Computed values

| Crystal | Symmetry | Case | Method | Result |
|---|---|---|---|---|
| Ba4Pd4TeSe3 | Imm2 | - | r²SCAN | density 6.956 g/cc; average nearest-neighbor distance 2.875 Å; a 4.579 Å; b-axis length 17.59 Å; unit-cell edge length c 7.938 Å; average distance d_avg from Te to the 3 nearest atoms 2.690 Å |
| rhombohedral Bi1 In4 P1 Sb2 | R3m, rhombohedral | - | r²SCAN | density 5.837 g/cc; average nearest-neighbor distance 2.742 Å; a 4.555 Å; unit-cell edge length c 44.78 Å; Bi-site bond length averaged over the 4 nearest neighbours 2.869 Å |
| tetragonal Fe3 Rh2 | I4/mmm, tetragonal | - | r²SCAN | density 9.465 g/cc; average nearest-neighbor distance 2.554 Å; a 2.953 Å; unit-cell edge length c 15.02 Å; Fe-site bond length averaged over the 12 nearest neighbours 2.693 Å |
| BeCu2SiTe4 | I-4 | - | r²SCAN | density 5.593 g/cc; average nearest-neighbor distance 2.494 Å; a 5.892 Å; unit-cell edge length c 11.54 Å; Si-site bond length averaged over the 4 nearest neighbours 2.557 Å |
| orthorhombic Cu1 Pd1 Rh1 Ti1 | Pmmm, orthorhombic | - | GGA-PBEsol | density 9.884 g/cc; average nearest-neighbor distance 2.589 Å; a 3.501 Å; b-axis length 3.815 Å; unit-cell edge length c 4.035 Å; Ti-site bond length averaged over the 12 nearest neighbours 2.679 Å |
| tetragonal As1 Cu1 Pd1 S1 | P4/nmm, tetragonal | - | r²SCAN | density 5.556 g/cc; average nearest-neighbor distance 2.381 Å; a 4.340 Å; unit-cell edge length c 8.791 Å; S-site bond length averaged over the 4 nearest neighbours 2.302 Å |
| cubic Au1 Ga1 Hf1 | F4̄3m, cubic | +3% isotropic strain within the (001) plane | r²SCAN | density 12.02 g/cc; average nearest-neighbor distance 2.716 Å; distance from hafnium to the closest atom in its first coordination shell 2.716 Å; longest Hf bond length in the first coordination shell 2.716 Å; out-of-plane strain normal to (001) -3.257 % |
| orthorhombic Si2 Ti1 V1 | Pmc2₁, orthorhombic | - | r²SCAN | density 4.649 g/cc; average nearest-neighbor distance 2.434 Å; a 3.626 Å; b-axis length 4.875 Å; unit-cell edge length c 6.264 Å; V-site bond length averaged over the 7 nearest neighbours 2.557 Å |
| Nb3VSe10 | Pm | - | rVV10 | density 5.016 g/cc; average nearest-neighbor distance 2.408 Å; a 8.251 Å; b-axis length 4.970 Å; unit-cell edge length c 9.040 Å; conventional unit cell angle β 91.45 deg |
| GeIn2Te4 | R-3m | - | r2SCAN+rVV10 | density 6.410 g/cc; average nearest-neighbor distance 2.903 Å; a 4.239 Å; unit-cell edge length c 40.58 Å; In-site bond length averaged over the 6 nearest neighbours 3.014 Å |
| tetragonal Cu2 In1 Mg3 | P4/mmm, tetragonal | - | r²SCAN | density 4.920 g/cc; average nearest-neighbor distance 2.767 Å |
| KLiPdF6 | P312 | - | r²SCAN | density 3.261 g/cc; average nearest-neighbor distance 2.010 Å; a 5.184 Å; unit-cell edge length c 5.830 Å; K-site bond length averaged over the 6 nearest neighbours 2.629 Å |
| triclinic Fe1 Ga1 N8 | P1̄, triclinic | - | r²SCAN | density 4.972 g/cc; average nearest-neighbor distance 1.470 Å; a 3.957 Å; b-axis length 4.651 Å; unit-cell edge length c 4.748 Å; average distance d_avg from Fe to the 6 nearest atoms 1.999 Å |
| trigonal Hf1 S1 Se3 W1 | P3m1, trigonal | - | r2SCAN+rVV10 | density 7.927 g/cc; average nearest-neighbor distance 2.561 Å; a 3.445 Å; unit-cell edge length c 12.87 Å; Hf-site bond length averaged over the 6 nearest neighbours 2.583 Å |
| HgCd2SSe2 | P3m1 | - | r²SCAN | density 7.618 g/cc; average nearest-neighbor distance 2.794 Å; a 3.982 Å; unit-cell edge length c 9.768 Å; Hg-site bond length averaged over the 6 nearest neighbours 2.831 Å |
| ZrNbCO | P4/mmm | - | GGA-PBEsol | density 7.710 g/cc; average nearest-neighbor distance 2.236 Å; a 3.163 Å; unit-cell edge length c 4.568 Å; O-site bond length averaged over the 6 nearest neighbours 2.252 Å |